Simulation summary

ZrNb2C3 (I4/mmm, no. 139), spin-orbit: if heavy | r2SCAN | Allen-Dynes logarithmic average frequency ω_ln (r2SCAN, any SOC correction included): 23.2 meV | intrinsic London penetration depth from r²SCAN, with any correction for spin-orbit coupling: 44 nm | clean-limit coherence length (r2SCAN, with any SOC correction): 33 nm | relative width of the superconducting gap distribution on the Fermi surface in r2SCAN, with any spin-orbit coupling correction: 54 % | electron–phonon coupling constant times mean square phonon energy (r2SCAN, including any spin–orbit correction): 1314 meV²
Na3VOS3 (R3m, no. 160) | r²SCAN+rVV10 | magnetic moment per atom: 0.00 μ_B/atom